## CaSbO3 (space group C2/m, no. 12)
PBEsol results
mean atomic volume: 13.5 A^3/atom

## CaYB2S6 (space group R-3, no. 148), at 0.5 GPa
PBEsol results
mean atomic volume: 22.0 A^3/atom

## C2N2O (space group Cmce)
HSE06+D3 results
remark: doubtful: two programs disagree under rVV10
mean atomic volume: 17.9 A^3/atom

## LuAl2GaN4 (space group Cmmm, no. 65)
PBEsol results
mean atomic volume: 10.0 A^3/atom